Within HSE06, triclinic PbBi3Ge5O18As (P1) is found to have a total magnetic moment per atom of 0.0 μB/atom. tetragonal Ac2NPo (P4/nmm) was studied in r2SCAN, where its total magnetic moment per atom equals 0.0 μB/atom. Within r2SCAN, PtHf7V8W4O48 (P1) is found to have a crystal density of 4.77 g/cm³, an E_compound − E_competing phases of 23 meV/atom and an E_coh per atom of 6.53 eV atom⁻¹. orthorhombic lead aluminate (PbAl2O4) (Ama2) was studied in r2SCAN, where its crystal density equals 5.47 g/cm³, its E_compound − E_competing phases equals 17 meV/atom and its E_coh per atom equals 5.75 eV atom⁻¹. In experiments on PbAl2O4 (P21), the density is 5640 kg/m³. Within RPBE, a (001) slab of tetragonal scandium tantalum nitride (ScTaN) (P4/nmm) (slab: large) is found to have an oxygen adsorption energy calculated with the RPBE functional of -1.11 eV. Within r2SCAN, rhombohedral zinc gallium oxide (Zn3Ga3O8) (R-3m) is found to have a total magnetic moment per atom of 0.1 μB/atom. Within the study of a defect (r²SCAN, against HSE06's band edges), the Na_{Ca} defect in trigonal Ca4Sr4Ba4H5F19 (P3m1) is found to have a dopant formation energy at mid-gap of 1.23 eV. Within r2SCAN, NaMgSiTeSe2 (C2/m) is found to have a total magnetic moment per atom of 0.0 μB/atom. triclinic TcTa6USr16O24N8 (P1) was studied in r2SCAN, where its crystal density equals 6.61 g/cm³, its E_compound − E_competing phases equals 66 meV/atom and its E_coh per atom equals 6.16 eV atom⁻¹. tetragonal barium ruthenium copper arsenide (Ba2Ru2Cu4As5) (I4/mmm) was studied in r2SCAN, where its calculated bandgap equals 0.0 eV. Within r2SCAN, rhombohedral Zr6CN3(11-26) (R3) is found to have a surface energy γ of 2.2 J m-2. NaTl8YTe6 (I4/m) was studied in the study of doping limits (r²SCAN+rVV10, against HSE06's band edges), where its p-type pinning level E_pin − E_VBM equals -0.62 eV and its n-type doping limit below the conduction band minimum equals 0.39 eV. tetragonal AlBeHgCuTe4 (I-4) was studied in r2SCAN, where its mean atomic volume equals 28 Å3/atom. HfCl2 (P63/mmc) (start: r²SCAN) was studied in GW (G₀W₀@r²SCAN), where its calculated bandgap equals 1.5 eV. hexagonal tantalum tungsten nitride (TaW6N8) (P6_3/mmc) was studied in r2SCAN, where its ΔE_f equals -0.5 eV atom⁻¹. cubic ScCoRhGa intermetallic (F-43m) was studied in r2SCAN, where its shear modulus G equals 74 GPa and its Young's modulus equals 189 GPa. Within HSE06, rhombohedral ScAsO3 (R-3) is found to have a calculated minimum vertical gap between the valence and conduction bands of 4.76 eV. trigonal Ti9GeS16 (P-3m1) was studied in r2SCAN, where its shear modulus G equals 51 GPa and its Young's modulus equals 121 GPa. Within r²SCAN+rVV10, trigonal calcium bismuth oxide (CaBi2O6) (P-31m) is found to have a shear modulus G of 45 GPa and a Young's modulus of 117 GPa. K8Tl3MgTaO3F12 (I4mm) was studied in r2SCAN, where its mean atomic volume equals 18 Å3/atom. Within r²SCAN+rVV10, triclinic Hf3TiGe7TcF32(010) (P1) is found to have a surface energy γ of 0.3 J m-2. orthorhombic cadmium orthosilicate (Cd2SiO4) (Fddd) was studied in r2SCAN, where its ΔE_f equals -2.1 eV atom⁻¹. MgAs2 (I4122) was studied in r2SCAN, where its hydrogenic acceptor ionization energy E_A equals 34.5 meV, its acceptor Bohr radius equals 16.0 Å, its ionisation energy of a hydrogen-like donor equals 14.3 meV, its effective Bohr radius of a hydrogenic donor equals 38.8 Å and its static dielectric constant for point-charge screening equals 12.9. Within r2SCAN, a (01-11) slab of trigonal MgPt2Ga2 intermetallic (P-3m1) (remark: on (01−11), nearest to Pt) is found to have a dissociative adsorption barrier of gas-phase H2 (r2SCAN) of 0.22 eV.